Ta₂HfAl₉ in Fmmm was studied in optB88-vdW, where its formation energy per atom equals -0.34 eV per atom.
Ba₃InO in Pm3̄m was studied in HSE06 (remark: doubtful: it includes the strain energy of another functional's geometry), where its formation energy per atom equals -1.26 eV per atom.
La₇Al in Fm3̄m was studied in LAK (remark: doubtful: it includes the strain energy of another functional's geometry), where its formation energy per atom equals 0.02 eV per atom.
Within r2SCAN, CaScTeSe in R3m is found to have a formation energy per atom of -1.79 eV per atom.
Within MACE-MPA-0 (machine-learned potential), TaPd₂Pt in P4/mmm is found to have a formation energy per atom of -0.43 eV per atom.
Within HSE06, YTi₂Ge₂ in I4/mmm is found to have a formation energy per atom of -0.75 eV per atom.
BaMgSnSe₄ in P4/nbm was studied in LDA (remark: doubtful: it includes the strain energy of another functional's geometry), where its formation energy per atom equals -1.10 eV per atom.
Sr₂SH₂ in P3̄m1 was studied in r2SCAN, where its formation energy per atom equals -1.36 eV per atom.
Within LDA, CaRhSn5 in P4/mmm is found to have a formation energy per atom of -0.44 eV per atom.
HfCuSn in F-43m was studied in HSE06, where its formation energy per atom equals -0.20 eV per atom.
Within LDA, TiMoSi4C6 in Pmm2 (remark: doubtful: it includes the strain energy of another functional's geometry) is found to have a formation energy per atom of -0.04 eV per atom.
Within PET-OMat-S (machine-learned potential), Mg₂CoZn₂Cd in C2/m is found to have a formation energy per atom of -0.06 eV per atom.
Within HSE06, Mg₂PbSnTe₄ in Pmm2 is found to have a formation energy per atom of -0.64 eV per atom.
Within PET-OMAD-S (machine-learned potential), LiAg₂Al₃Te₆ in P31m is found to have a formation energy per atom of -0.33 eV per atom.
Ag₂ZnGeTe₄ in I4̄ was studied in HSE06 (remark: doubtful: it includes the strain energy of another functional's geometry), where its formation energy per atom equals -0.28 eV per atom.
Within RPA@r²SCAN, ScRhPt2 in P4/mmm is found to have a formation energy per atom of -0.95 eV per atom.
ZnTiGa₂ in P4/mmm was studied in RPA@r²SCAN, where its formation energy per atom equals -0.39 eV per atom.
Within LDA, K₃Na₂AgTe₃ in Amm2 (remark: doubtful: it includes the strain energy of another functional's geometry) is found to have a formation energy per atom of -0.84 eV per atom.
TaNbMoSi₆ in P2 was studied in PET-MAD-S 1.6 (machine-learned potential), where its formation energy per atom equals -0.46 eV per atom.
Pt₂CuB in Imma was studied in r2SCAN, where its formation energy per atom equals -0.07 eV per atom.
Mn₃ReGa₄Si₄ in I4mm was studied in r2SCAN, where its formation energy per atom equals -0.17 eV per atom.
Ga₂AsSb in R3̄m was studied in PET-OMAD-S (machine-learned potential), where its formation energy per atom equals -0.01 eV per atom.
Cu₃As (copper(I) arsenide) in P6₃22 was studied in vdW-DF-C09, where its formation energy per atom equals 0.31 eV per atom. Experiment gives Cu3As (phase not stated) a formation enthalpy of -11.715 kJ/mol (298.15 K).
SiGe₃ in I4̄2d was studied in r2SCAN, where its formation energy per atom equals 0.01 eV per atom.